Task: estimate the r²SCAN result for a dilute In impurity in iridium (remark: it replaces Ir).
Answer: heat of solution from its element 0.44 eV, heat of solution at saturation 0.86 eV, change of volume 4.6 Å³ per solute atom and strongest binding with a neighbouring vacancy 0.19 eV

Q: What does r²SCAN give for a dilute Si solute in Sr2AuN in Cmcm (remark: it replaces Sr; with a chemical potential of -0.72 eV for the replaced atom)?
A: The heat of solution from its element is -2.79 eV.

Q: What does r²SCAN give for a dilute P impurity in metallic silver (remark: it replaces Ag)?
A: The heat of solution from its element is 0.75 eV, the heat of solution at saturation is 0.82 eV, the change of volume is -1.2 Å³ per solute atom and the strongest binding with a neighbouring vacancy is 0.16 eV.

Q: What does r2SCAN+rVV10 give for a dilute V solute in In4SbAs3 in P-43m (remark: it replaces In; with a chemical potential of -0.4 eV for the replaced atom)?
A: The heat of solution from its element is 0.30 eV.

Q: What does r²SCAN give for a dilute Bi impurity in tetragonal CaRu2Ge2 in I4/mmm, no. 139 (remark: it replaces Ge; with a chemical potential of -1.0 eV for the replaced atom)?
A: The heat of solution from its element is 0.63 eV.

Task: estimate the r²SCAN result for a dilute Al impurity in orthorhombic LaIrIn2 in Cmcm, no. 63 (remark: it replaces In; with a chemical potential of -0.48 eV for the replaced atom).
Answer: heat of solution from its element -0.68 eV

Q: What does r²SCAN give for a dilute As impurity in orthorhombic Ti2GeSi3 in Pmmn, no. 59 (remark: it replaces Ge; with a chemical potential of 0.0 eV for the replaced atom)?
A: The heat of solution from its element is 0.12 eV.

Task: estimate the r²SCAN result for a dilute V impurity in cubic Cu7Ag in Fm-3m, no. 225 (remark: it replaces Ag; with a chemical potential of 0.0 eV for the replaced atom).
Answer: heat of solution from its element 0.17 eV